With ωB97M(2) with measured sublimation enthalpies, we obtain for the reaction MoCp(CO)2(NO)(g) + 3 H2O(g) → Mo(s) + HCN(g) + 6 CO(g) + 5 H2(g) (remark: the same calculation in ωB97M-V missed its lab check) a ΔrH(298 K) of 4.65 eV.

Calculations on a pair made of a C interstitial and substitutional C (C_i–C_Si) in diamond cubic silicon (defect charge 0, total spin 1, point group approx. D2d) with HSE06 yield a spin population summed over all C atoms of 1.25 electrons and a spin population summed over all Si atoms of 0.75 electrons.

Calculations on a slab model of the monoclinic HfO2 (110) surface (P21/c, free-standing, 8 cation layers) (peroxide-type oxygen adsorption on both sides, 1 O per side per 38 Å² cell) with PBEsol on r²SCAN+rVV10 geometries (remark: not checked against measurements) yield a surface energy per unit area (mean of both faces, relative to the crystal and free O2 at 0 K) of 1.6 J/m^2, a relative energy (references: bulk monoclinic P21/c and free O2, 0 K) of 461.8 meV per cation, a reaction energy per O added to the bare film as a peroxide from O2 (negative if favourable) of 0.078 eV and a magnitude of the vacuum-level step across the film of 0.00 eV.

Calculations on the etch step *Ti + *OH + HF(g) → *Ti-F + H2O(g) (HF turning OH into H2O) on TiN(111), with a full layer of O in the places of the next N, and H on one O in three (0.93 nm² cell) with r²SCAN+rVV10 yield a Bader charge of the reacting O at the TS of -1.27 e, a Bader charge of the reacting F at the TS of -0.74 e and a Bader charge of the reacting H at the TS of 0.69 e.